the reaction AlH2I* → AlHI* + H* on Mo(110)
functional: harmonic transition-state theory on r²SCAN+rVV10//rev-vdW-DF2
remark: the same calculation in rev-vdW-DF2 missed its lab check on barriers; an adsorbate has partly split
log10 of the site-normalized backward rate constant in s⁻¹ at unit coverages, 300 °C: 12.6

SiF2I* → SiFI* + F* on the Si-terminated (10-11) surface of hexagonal MoSi2
functional: harmonic transition-state theory on r²SCAN+rVV10//rev-vdW-DF2
remark: the same calculation in rev-vdW-DF2 missed its lab check on barriers; the surface itself rearranges
log10 of the site-normalized backward rate constant in s⁻¹ at unit coverages, 300 °C: 9.8

surface reaction RuOF4* + Al* ⟶ RuOF3* + AlF* on the Ru(0001) slab
functional: harmonic transition-state theory on optB88-vdW//rev-vdW-DF2
remark: the same calculation in rev-vdW-DF2 missed its lab check on barriers; further bonds break past the saddle
log10 of the site-normalized backward rate constant in s⁻¹ at unit coverages, 300 °C: -6.5